DFT results

- HfWO₅ (No. 9): r2SCAN+rVV10 energy of formation -2.90 eV per atom
- AgHf₂Se₄ (No. 13): r2SCAN+rVV10 energy of formation -1.29 eV per atom
- CaYMnC₂ (No. 62): r2SCAN meta-GGA energy of formation -0.23 eV per atom
- paramontroseite vanadium(IV) oxide: r2SCAN+U energy of formation -2.41 eV per atom [measured: VO2 (II): formation enthalpy -721 kJ/mol, or -2.49 eV/atom (298 K)]
- Nb₄Mn₆NiBe (No. 164): r2SCAN meta-GGA energy of formation -0.08 eV per atom
- TaS₃ (tantalum trisulphide) (No. 11), NSP calculation: r2SCAN meta-GGA energy of formation -0.93 eV per atom
- Co₃Ag₃Sb₄ (No. 12): r2SCAN+rVV10 energy of formation 0.02 eV per atom
- AgBi2SbO6 (P21): r2SCAN+rVV10 energy of formation -1.27 eV per atom